With r²SCAN+rVV10, we obtain for the reaction H2(g) + Cl* → H* + HCl(g) (exchange with a surface group; the two bonds swap partners) at a surface C atom at a step's edge on stepped (0001) surface of 4H-SiC (bilayer step height), all other surface sites capped by H (a neighbouring C bears H, 2.62 nm² cell) (remark: other bonds change too) a length of the new H-C bond in the product of 1.10 Å.
With r²SCAN+rVV10, we obtain for the reaction N-H* + Ru(cymene)(chd) → N-Ru(cymene)(chd·H)* (Ru(cymene)(chd) = (1,3-cyclohexadiene)(p-cymene)ruthenium) on amorphous Si3N4 with surface densities of 4.3 NH2 and 4.3 NH per nm² (1.16 nm² cell) (remark: its edge-sharing tetrahedra may be unusually reactive; one patch of a glass that a learned potential made; the slab has a lower form) a length of the new H-C bond in the product of 1.16 Å and a length of the new Ru-N bond in the product of 1.96 Å.